Simulation summary

Within r2SCAN+rVV10, GaEt3 adsorbed on Si(100)-(2×1), with one Cl on each dimer atom (adsorbed as the whole molecule, 0.85 per square nanometre) (remark: not checked against measurements; at best metastable, as a reacted form is lower in r2SCAN+rVV10) is found to have an E$_{ad}$ (negative values indicate attraction to the surface) of -0.54 eV.
EtSH adsorbed on β-Si3N4(0001) with 6.0 F and 6.0 NH per nm² (coverage 0.67 per nm², intact) was studied in HSE06-D3//r2SCAN+rVV10 (remark: not checked against measurements), where its E$_{ad}$ (negative values indicate attraction to the surface) equals -0.50 eV.
Within HSE06-D3//r2SCAN+rVV10, ZrCl4 adsorbed on amorphous Al2O3 with 7.2 F per nm² (coverage 0.90 per nm², intact) (remark: not checked against measurements; one small patch, and a learned potential made the glass; the surface is metastable, as it has a lower form; a bond of the surface opens) is found to have an E$_{ad}$ (negative values indicate attraction to the surface) of -1.64 eV.
Within optB88-vdW//rev-vdW-DF2, AlHI$_2$ adsorbed on the (100) facet of RuAl with Al as the terminating layer (remark: the same calculation in rev-vdW-DF2 missed its lab check) is found to have an adsorption energy, with more negative values meaning stronger binding of -2.81 eV and a ΔE$_f$ (vs. Al(s), HI(g), H$_2$(g)) of -4.44 eV.
hexafluorobutadiene adsorbed on fluorinated monoclinic ZrO2(-111), with 18.0 F per nm² (adsorbed as the whole molecule, 0.75 per square nanometre) was studied in HSE06-D3//r2SCAN+rVV10 (remark: not checked against measurements; the surface is metastable, as it has a lower form), where its E$_{ad}$ (negative values indicate attraction to the surface) equals -0.53 eV.
EtSH adsorbed on amorphous SiO2 with 4.1 OH per nm² (coverage 0.69 per nm², intact) was studied in RPA+rSE@PBEsol//r2SCAN+rVV10 (remark: the same calculation in CCSD(T)-corrected RPA+rSE missed its lab check; one small patch, and a learned potential made the glass; the surface is metastable, as it has a lower form), where its E$_{ad}$ (negative values indicate attraction to the surface) equals -0.69 eV.
Within rev-vdW-DF2//r2SCAN+rVV10, EtI adsorbed on Si0.5Ge0.5(100)-(2×1), with one H on each dimer atom (adsorbed as the whole molecule, 0.82 per square nanometre) (remark: not checked against measurements; one random arrangement of the alloy) is found to have an E$_{ad}$ (negative values indicate attraction to the surface) of -0.31 eV.
TiBr4 adsorbed on bare anatase TiO2(101) (coverage 0.86 per nm², intact) was studied in ωB97M-V//r2SCAN+rVV10 (remark: not checked against measurements), where its E$_{ad}$ (negative values indicate attraction to the surface) equals -1.77 eV.
O$_3$ on clean Cu(100) (adsorbed as the whole molecule, 0.99 per square nanometre) was studied in vdW-DF2 (remark: the same calculation in r2SCAN+rVV10 missed its lab check; at best metastable, as a reacted form is lower in r2SCAN+rVV10), where its E$_{ad}$ (negative values indicate attraction to the surface) equals -3.11 eV.
Within HSE06-D3//r2SCAN+rVV10, SiCl$_2$ adsorbed on single-layer MoS$_2$ without a substrate (adsorbed as the whole molecule, 0.72 per square nanometre) (remark: not checked against measurements) is found to have an E$_{ad}$ (negative values indicate attraction to the surface) of -0.81 eV.
Within RPBE-D3//r2SCAN+rVV10, In(CH3)3/AlN(10$\bar{1}$0) (clean surface) (adsorbed as the whole molecule, 1.08 per square nanometre) (remark: not checked against measurements; partly dissociated, with a bond stretched by over 18%; at best metastable, as a reacted form is lower in r2SCAN+rVV10) is found to have an E$_{ad}$ (negative values indicate attraction to the surface) of -2.07 eV.
Within r2SCAN+rVV10, tricarbonyl(1,3-cyclohexadiene)ruthenium adsorbed on TiN(111), with a full layer of O in the places of the next N (adsorbed as the whole molecule, 1.08 per square nanometre) (remark: not checked against measurements; an idealized termination) is found to have an E$_{ad}$ (negative values indicate attraction to the surface) of -0.63 eV.
Within optB88-vdW//rev-vdW-DF2, SiH3I adsorbed on Ni/Si-terminated NiSi(111) (remark: the same calculation in rev-vdW-DF2 missed its lab check) is found to have an adsorption energy, with more negative values meaning stronger binding of -0.58 eV and an E$_{form}$ (ref. SiH$_4$(g), HI(g), H$_2$(g)) of -1.25 eV.
Rh(111) with adsorbed Zn(C$_2$H$_5$)F was studied in RPBE//rev-vdW-DF2 (remark: the same calculation in rev-vdW-DF2 missed its lab check; some starts fell apart, so it may be short-lived), where its adsorption energy, with more negative values meaning stronger binding equals -0.32 eV and its formation energy relative to Zn(s), CH$_4$(g), HF(g) and H$_2$(g) equals 1.34 eV.
HCl on the Ru(0001) surface covered by one monolayer of H occupying fcc threefold hollows (adsorbed as the whole molecule, 0.99 per square nanometre) was studied in r2SCAN+rVV10 (remark: not checked against measurements), where its E$_{ad}$ (negative values indicate attraction to the surface) equals -0.18 eV.
Within rev-vdW-DF2//r2SCAN+rVV10, HF adsorbed on hydroxylated β-Ga2O3(010), with 5.8 terminal OH and 5.8 bridging OH per nm² (coverage 0.73 per nm², intact) (remark: not checked against measurements; at best metastable, as a reacted form is lower in r2SCAN+rVV10) is found to have an E$_{ad}$ (negative values indicate attraction to the surface) of -0.78 eV.